Computed values

Within DFT (r2SCAN), V_O near the a-SiO2/a-InGaZnO4 interface, model 2 (d = 2.1 Å from interface 2 into a-InGaZnO4, first shell 1 Ga / 2 In / 1 Zn) (remark: one site in one model; one charge is only metastable; the glass itself may hold the carrier; not converged with the cell's size; a lower structure may be missing; the same calculation in HSE06 missed its lab check) is found to have a transition level above valence band of amorphous InGaZnO4 (+2/0) of 2.45 eV.
V_O near the a-Al2O3/a-InGaZnO4 interface (depth in a-Al2O3 = 5.1 Å, relative to interface 1) was studied in DFT (r2SCAN) (remark: one site in one model; one charge is only metastable; the same calculation in HSE06 missed its lab check), where its transition level above valence band of amorphous InGaZnO4 (+1/0) equals 2.50 eV.